Calculated properties

an isolated pair of neutral Sc and Lu atoms (lowest electronic state found, relative to the separate atoms) was studied in scalar-relativistic MP2 (remark: not checked against measurements; far from CCSD(T), as second order isn't enough), where its pair potential V(r) at r = 1.4 Å equals 22.07 eV, its pair potential V(r) at r = 1.5 Å equals 14.42 eV and its pair potential V(r) at r = 1.6 Å equals 9.127 eV.
Within scalar-relativistic Hartree-Fock, an isolated Cs⁰–W⁰ atom pair (ΔE = E_pair − ΣE_atom, lowest electronic state identified) (remark: not checked against measurements) is found to have a pair potential V(r) at r = 0.4 Å of 8622.6 eV, a pair potential V(r) at r = 0.45 Å of 5971.3 eV, a pair potential V(r) at r = 0.5 Å of 4283.5 eV, a pair potential V(r) at r = 0.6 Å of 2369.1 eV, a pair potential V(r) at r = 0.7 Å of 1370.5 eV and a pair potential V(r) at r = 0.8 Å of 821.7 eV.
an isolated Kr⁰–Sb⁰ atom pair (ΔE = E_pair − ΣE_atom, lowest electronic state identified) was studied in scalar-relativistic PBE0 (remark: not checked against measurements), where its pair potential V(r) at r = 2.2 Å equals 3.442 eV, its pair potential V(r) at r = 2.4 Å equals 2.173 eV, its pair potential V(r) at r = 2.6 Å equals 1.544 eV, its pair potential V(r) at r = 2.8 Å equals 0.866 eV, its pair potential V(r) at r = 3 Å equals 0.478 eV and its pair potential V(r) at r = 3.25 Å equals 0.221 eV.
Within scalar-relativistic LDA, an isolated Li⁰–I⁰ atom pair (ΔE = E_pair − ΣE_atom, lowest electronic state identified) (remark: not checked against measurements) is found to have a pair potential V(r) at r = 1.4 Å of 6.701 eV, a pair potential V(r) at r = 1.5 Å of 3.346 eV, a pair potential V(r) at r = 1.6 Å of 0.897 eV, a pair potential V(r) at r = 1.8 Å of -2.094 eV and a pair potential V(r) at r = 2 Å of -3.502 eV.
an isolated pair of neutral In and Pt atoms (lowest electronic state found, relative to the separate atoms) was studied in scalar-relativistic Hartree-Fock (remark: not checked against measurements; lacks spin-orbit coupling, which matters here), where its pair potential V(r) at r = 1.1 Å equals 199.6 eV, its pair potential V(r) at r = 1.2 Å equals 130.6 eV, its pair potential V(r) at r = 1.3 Å equals 86.20 eV, its pair potential V(r) at r = 1.4 Å equals 56.43 eV, its pair potential V(r) at r = 1.5 Å equals 36.32 eV and its pair potential V(r) at r = 1.6 Å equals 23.01 eV.
an isolated N⁰–W⁰ atom pair (ΔE = E_pair − ΣE_atom, lowest electronic state identified) was studied in scalar-relativistic ωB97M-V (remark: not checked against measurements; lacks spin-orbit coupling, which matters here), where its pair potential V(r) at r = 1.4 Å equals -3.044 eV and its pair potential V(r) at r = 1.5 Å equals -5.077 eV.
Within scalar-relativistic ωB97M-V, an isolated Se⁰–Nb⁰ atom pair (ΔE = E_pair − ΣE_atom, lowest electronic state identified) (remark: not checked against measurements) is found to have a pair potential V(r) at r = 0.3 Å of 8803.2 eV, a pair potential V(r) at r = 0.35 Å of 5905.1 eV, a pair potential V(r) at r = 0.4 Å of 4094.9 eV, a pair potential V(r) at r = 0.45 Å of 2962.3 eV, a pair potential V(r) at r = 0.5 Å of 2175.0 eV and a pair potential V(r) at r = 0.6 Å of 1151.2 eV.
an isolated pair of neutral H and As atoms (lowest electronic state found, relative to the separate atoms) was studied in scalar-relativistic PBE0 (remark: not checked against measurements), where its pair potential V(r) at r = 0.05 Å equals 6443.1 eV, its pair potential V(r) at r = 0.07 Å equals 4043.2 eV, its pair potential V(r) at r = 0.1 Å equals 2376.3 eV, its pair potential V(r) at r = 0.125 Å equals 1662.7 eV, its pair potential V(r) at r = 0.15 Å equals 1215.4 eV and its pair potential V(r) at r = 0.2 Å equals 699.6 eV.